DFT results

MnPd$_4$Zn(010) slab (space group P2$_1$/m), 6.2 Å thick film; DFT-PBE (remark: not the ground state; doubtful); spin polarisation of the electronic states near the Fermi level -5.10 %